According to r²SCAN+U, tetragonal Ba3VO5 in P4/ncc has an incompressibility of 66 GPa.
At the r²SCAN level, orthorhombic LiLaPd2 in Pmmn shows a mean atomic volume of 20.2 Å³ per atom.
According to r²SCAN, CaPd3Ge2 in C2/m has a ΔEf of -0.71 eV/atom.
At the r²SCAN+D4 level, triclinic Si8Te7S in P-1 shows an elastic shear modulus of 14 GPa and an E of 35 GPa.
At the the study of a defect (r²SCAN, against HSE06's band edges) level, a beryllium-on-aluminum substitution in cubic Al8SbAs7 in F-43m shows an impurity formation energy for a Fermi level at the center of the band gap of 0.33 eV.
According to r²SCAN, tetragonal V3CrIr4 in P4/mmm has a mean atomic volume of 13.7 Å³ per atom.
According to r²SCAN, TaGe in Cmcm has a formation energy of the most stable exchange antisite pair of 0.88 eV.
At the PBEsol level, Hf2TiN3 in I4/mmm shows an elastic shear modulus of 169 GPa and an E of 423 GPa.
According to r²SCAN, triclinic Lu17PdAl6O36 in P1 (remark: the magnetic order is undecided) has a maximum on-site magnetic moment of 0.51 μ_B, a μ0M of 0.02 T and an E(lowest non-FM order) − E(FM) of 0.0 meV per magnetic atom.
At the r²SCAN+U level, triclinic YbVO3 in P-1 shows a ΔEf of -3.10 eV/atom.
According to revTPSS, tetragonal Sr2LaPt in P4/nmm has a calculated density of 5.24 g/cc and a total DOS at the Fermi energy of 0.63 per eV per atom.
According to r²SCAN, Ag3Zr2F14 in P-1 has a mean atomic volume of 14.9 Å³ per atom.